DFT results

At the HSE06 level, interstitial O near the interface of SiO2 on the polar faces of 4H-SiC (model 3) (0.3 Å into the 4H-SiC from interface 1, the Si face, (0001), of 4H-SiC against SiO2, bonded to 2 Si at charge 0, bonded to 2 Si at charge -2) (remark: one site in one model; a metastable level; the defect moves or rebonds away from this site; its depth differs with its charge; this method missed its lab check) shows a Fermi level above the 4H-SiC VBM at which charge states 0 and -1 have equal formation energy of 1.87 eV, a 0/-1 transition level below the CBM of 4H-SiC of 1.26 eV, a Fermi level above the amorphous SiO₂ VBM at which charge states 0 and -1 have equal formation energy of 4.48 eV and a depth of the (0/-1) defect level below the conduction band edge of amorphous SiO₂ of 2.99 eV.